SnGeS2 in Cm was studied in rSCAN (remark: doubtful: it relaxed to a cell whose proportions differ from the given one's by over 8%), where its volume per atom equals 23 Å³ per atom.

Within DFT-PBE, ordered Zr0.5Ti0.5N in R-3m (-0.8% (0001) biaxial strain) is found to have an out-of-plane strain ε⊥ for the (0001) orientation of 0.646 %.

vacancy-ordered double perovskite Cs2TiCl6 was studied in PW91 (remark: doubtful), where its directionally averaged hole effective mass (harmonic mean) equals 2.558 m0.

Within DFT-HSE06, PbGe2C3 in P3m1 (remark: doubtful: the pseudopotential, basis or grid may have caused an error) is found to have a computed min. direct gap of 2.379 eV.

Within MACE-MPA-0 (machine-learned potential), NiCoB2 in Pmn21 is found to have a volume per atom of 8 Å³ per atom.

In2GaAl2P5 in Cm ((010)-plane biaxial strain: -3%, cell clamped out of plane) was studied in PET-OMat-S (machine-learned potential), where its E_strain equals 23.32 meV per atom and its average of the two in-plane principal stresses (tension taken as positive) equals -5.794 GPa.

AsSbSTe2 in R3m was studied in SevenNet-0+D3(BJ) (machine-learned potential), where its volume per atom equals 27 Å³ per atom.

Within DFT-PBE, HfWTi2O8 in P-4m2 (+1% biaxial strain in the (110) plane) is found to have a total magnetic moment per atom of 0.1 μB/atom.